{"compound": "Ru", "space_group": "Fm-3m", "system": "selenium on a ruthenium site at a coherent twin boundary (CTB) on (111)", "method": "PBEsol on r²SCAN geometries", "remark": "not checked against measurements; the reference site may not be converged", "ΔE_seg (site adjacent to the fault plane, nearest position, negative = segregation favored) [eV]": 0.258, "minimum segregation energy among sites near the fault, negative if attractive [eV]": -0.015}
{"compound": "Cu", "space_group": "Fm-3m", "system": "V replacing Cu at the coherent twin interface with (111) twin plane", "method": "r2SCAN", "remark": "not checked against measurements", "ΔE_seg (site adjacent to the fault plane, nearest position, negative = segregation favored) [eV]": 0.030, "minimum segregation energy among sites near the fault, negative if attractive [eV]": -0.004}
{"compound": "GaAs", "space_group": "F-43m", "system": "C on Ga's site at the extrinsic stacking fault on (111), charge +1", "method": "PBEsol on rescaled r²SCAN geometries (VASP)", "remark": "not checked against measurements; uncertain by about 0.005 eV from the potential step across the fault", "dopant segregation energy at the site closest to the fault plane, taken from the side of the polar fault with the lower dopant energy, negative values meaning segregation is favored [eV]": -0.016, "minimum segregation energy over sites near the planar fault, for the side of the polar fault on which the defect has the lower energy, negative if bound to the fault [eV]": -0.034}
{"compound": "SiC", "space_group": "P63mc", "system": "Zr on Si's site at the single Shockley stacking fault (4,2) on (0001), 6H polytype, Zhdanov numbers counted towards the Si face, charge 0", "method": "PBEsol on r²SCAN geometries", "remark": "not checked against measurements", "ΔE_seg (site adjacent to the fault plane, nearest position, negative = segregation favored) [eV]": 0.161, "minimum segregation energy among sites near the fault, negative if attractive [eV]": -0.012}
{"compound": "Si", "space_group": "Fd-3m", "system": "lead on a silicon site at a coherent twin boundary (CTB) on (111), charge state 0", "method": "r²SCAN (VASP)", "remark": "not checked against measurements", "ΔE_seg (site adjacent to the fault plane, nearest position, negative = segregation favored) [eV]": -0.077, "change in fault energy per 1% of sites, estimated for a dilute random solid solution [mJ/m²]": -0.6}
{"compound": "TaSi2", "space_group": "P6222", "system": "Ta-site Cr at a (0001) planar stacking fault (SF), rigid-body shift (1/6)[2-1-10]", "method": "RPBE on r²SCAN geometries", "remark": "not checked against measurements; this method finds another magnetic state", "ΔE_seg (site adjacent to the fault plane, nearest position, negative = segregation favored) [eV]": 0.218, "minimum segregation energy among sites near the fault, negative if attractive [eV]": -0.019}